First-principles data

Compound, Space group, System, Functional, Remark, Result, expt.
monoclinic VMoWSe6, "Cm, no. 8", "two-dimensional crystal, 2 layers thick", rVV10, -, cleaving energy 0.49 J/m^2, -
rock-salt gallium nitride, -, "substitutional tungsten impurity at the gallium site (W_Ga), substitution level 1/16", DFT-r2SCAN, -, theoretical largest spacing between adjacent energy levels near the Fermi level 1.031 eV; theoretical ε(lowest unoccupied) − ε(highest occupied) 0.000 eV, "undoped GaN (wurtzite, P63mc): band gap = 3.42 eV (300 K)"
hexagonal cesium manganese bromide(10-10) surface, "P63/mmc, no. 194", film thickness 19.6 Å, DFT-HSE06, not the ground state, maximum local spin moment 4.656 μ_B, -
tetragonal Zr2HfCN2, "I4/mmm, no. 139", "substitutional silicon impurity at the carbon site (Si_C), substitution level 1/5", LAK, -, density of states N(E) averaged over approximately E_F ± 0.4 eV 0.261 states/eV per atom, -
monoclinic TaHf5C6(010) surface, "C2/m, no. 12", film thickness 14.6 Å, DFT-r2SCAN, -, ⟨d_NN⟩ 2.228 Å; separation of the film's two opposite outermost atomic planes 12.81 Å; minimum distance between any two atoms 2.127 Å, -
monoclinic ordered SnPtS3.5Te0.5, "Cm, no. 8", "neutral sulfur vacancy (V_S) (site 3 of 5), 24-atom simulation cell", r2SCANh, -, theoretical largest spacing between adjacent energy levels near the Fermi level 0.299 eV; theoretical ε(lowest unoccupied) − ε(highest occupied) 0.299 eV, -
VSe2, P63/mmc, "sheet, 1 layer", PBEsol+DMFT, -, maximum long-time d-shell magnetic moment in the paramagnetic phase 0.628 μ_B; highest instantaneous on-site magnetic moment of the d electrons 1.925 μ_B; effective mass enhancement 1.646, -
triclinic Ga2Au8Mg, "P-1, no. 2", "neutral gallium vacancy (V_Ga), 33-atom supercell, elemental reference states", WC, doubtful: it includes the strain energy of another functional's geometry, formation energy E_f 1.08 eV, -
orthorhombic Sr2Ba2LiB3N6, "Fmmm, no. 69", -, PET-OMAD-S (machine-learned potential), doubtful: the cell and its end members may not have kept one structure, LiSr4B3N6–LiBa4B3N6 mixing energy (Im-3m endmembers as reference) -2.034 meV atom⁻¹, -
rhombohedral Sn2SrAs2(11-20) surface, "R-3m, no. 166", film thickness 8.4 Å, DFT-HSE06, doubtful: it includes the strain energy of another functional's geometry, surface energy σ 0.53 J/m^2, -
cubic InCoRhSc, "F-43m, no. 216", -, r2SCAN+SOC, -, density of states N(E) averaged over approximately E_F ± 0.4 eV 0.397 states/eV per atom, -
monoclinic HgPdTl2Cl6, "C2/m, no. 12", "substitutional indium impurity at the thallium site (In_Tl), substitution level 1/6", DFT-HSE06, doubtful: it includes the strain energy of another functional's geometry, substitution energy E_sub 0.51 eV, -
trigonal Al2Co3Mn, "P-3m1, no. 164", "substitutional zinc impurity at the aluminum site (Zn_Al) (site 3 of 3), substitution level 1/12", HISS, -, density of states N(E) averaged over approximately E_F ± 0.4 eV 0.298 states/eV per atom; spin polarization around the Fermi energy -31.20 %; cell spin magnetic moment 47.66 μ_B; maximum local spin moment 3.792 μ_B, -
triclinic Zn11RhLa, "P-1, no. 2", "neutral zinc vacancy (V_Zn) (next to 2 Rh and 8 Zn), 26-atom supercell, elemental reference states", DFT-r2SCAN, -, formation energy E_f 1.41 eV, -
monoclinic Al2In2N3P, "Pm, no. 6", "neutral antisite nitrogen on the phosphorus sublattice (N_P), 32-atom supercell, elemental reference states", DFT-PBEsol, -, formation energy E_f -1.97 eV, -
orthorhombic ordered Sn0.125Ge0.875Se0.875Te0.125, "Pmm2, no. 25", "neutral selenium vacancy (V_Se) (site 3 of 5), 32-atom supercell, elemental reference states", DFT-PBEsol, doubtful, formation energy E_f 1.93 eV, -
monoclinic PdN2O6, "P21/c, no. 14", -, rVV10, doubtful, hole effective mass (harmonic mean over directions) 3.688 m_e, -
monoclinic Zn5Cu4Ba2, "C2/m, no. 12", -, GAM, -, density of states N(E) averaged over approximately E_F ± 0.4 eV 0.468 states/eV per atom, -
NbW3S5Te3, P3m1, "Sb substituting for Te (site 1 of 3), 1 in 12", DFT-r2SCAN, -, density of states N(E) averaged over approximately E_F ± 0.4 eV 0.371 states/eV per atom, -
Sc2Ga3Al3N8, Pm, -, DFT-r2SCAN, -, cell length a 5.663 Å; unit-cell parameter b 3.231 Å; unit-cell parameter c 10.27 Å, -
trigonal Ag3RbSe2, "P-3m1, no. 164", "substitutional bromine impurity at the selenium site (Br_Se), substitution level 1/12", DFT-r2SCAN, -, substitution energy E_sub 0.84 eV, -
tetragonal H4NI, -, -, HSE06+D3, -, volume per atom 13.8 Å³/atom, -
monoclinic HfPbTl2S4, "C2/c, no. 15", "neutral interstitial hafnium (Hf_i), 32-atom simulation cell", DFT-HSE06, -, theoretical largest spacing between adjacent energy levels near the Fermi level 0.767 eV; theoretical ε(lowest unoccupied) − ε(highest occupied) 0.134 eV, -
tetragonal ZnCuHf4, "P4/mcc, no. 124", "neutral copper vacancy (V_Cu), 24-atom supercell, elemental reference states", r2SCAN+D3(BJ), -, formation energy E_f 1.48 eV, -
Hf5Ir3, P63/mcm, -, DFT-PBEsol, -, density of states N(E) averaged over approximately E_F ± 0.4 eV 0.846 states/eV per atom, -
tetragonal Zn2NbHf, "P4/mmm, no. 123", -, optB88-vdW, -, density of states N(E) averaged over approximately E_F ± 0.4 eV 0.659 states/eV per atom, -
stishovite (silica), "P42/mnm, no. 136", "substitutional beryllium impurity at the silicon site (Be_Si), substitution level 1/16", MN15, -, theoretical ε(lowest unoccupied) − ε(highest occupied) 0.000 eV, -
ScHfTe4, P2/m, -, HSE06+D3(BJ), -, theoretical energy gap 0.00 eV, -
rhombohedral ordered Sn0.5Ge0.5In2Se4, "R3m, no. 160", "neutral selenium vacancy (V_Se) (next to 1 Ge, 2 In and 1 Sn), 28-atom simulation cell", DFT-PBEsol, -, density of states N(E) averaged over approximately E_F ± 0.4 eV 0.260 states/eV per atom, -
Cu3Ni3Sn2, Pm, -, rMS-RPBEl, doubtful: it includes the strain energy of another functional's geometry, E_f -0.11 eV per atom, -
orthorhombic GaVO3(010) surface, "Cmcm, no. 63", film thickness 18.1 Å, PET-OMat-S (machine-learned potential), not the ground state, surface energy σ 0.78 J/m^2, -
monoclinic VZrHfTe6, "Cm, no. 8", -, r2SCAN+D3(BJ), -, net magnetization 0.19 Bohr magnetons per atom, -